hexagonal AuHfIn [P6₃mc]; HSE06; calculated bandgap 0.00 eV